Crystal; Symmetry; Method; Density of Ta d states at the Fermi level [per eV per Ta atom]
tetragonal Ta5GaB2; I4/mcm, No. 140; DFT-r2SCAN; 0.549